First-principles data

an O vacancy with added N near the interface of amorphous Al2O3 on amorphous InGaZnO4, 6.6 Å into the amorphous InGaZnO4 from interface 2 by hybrid DFT (HSE06) (remark: one site in one model; a metastable level; the glass itself may hold the carrier; the defect moves or rebonds away from this site; includes a wider rearrangement of the stack; an unsure charge correction; this method missed its lab check) -> transition level above valence band of amorphous InGaZnO4 (+5/+4) 2.35 eV
silicon on the hafnium site near the interface of a-HfO2 on a-InGaZnO4, 2.6 Å into the amorphous HfO2 from interface 1 by TASK (remark: one site in one model; includes a wider rearrangement of the stack; involves a charge at which the stack's own anions bond to each other; the same calculation in HSE06 missed its lab check) -> transition level above valence band of amorphous InGaZnO4 (+2/0) 0.83 eV
interstitial O near the interface of amorphous SiO2 on amorphous InGaZnO4, 3.7 Å into the amorphous InGaZnO4 from interface 1, bonded to 1 O at charge +2, bonded to 2 Ga + 1 In at charge -2 by TASK (remark: one site in one model; a metastable level in HSE06; the glass itself may hold the carrier; includes a wider rearrangement of the stack; not converged with the cell's size; its depth differs with its charge; the same calculation in HSE06 missed its lab check) -> transition level above valence band of amorphous InGaZnO4 (+2/+1) 1.69 eV, transition level above valence band of amorphous InGaZnO4 (-1/-2) 0.81 eV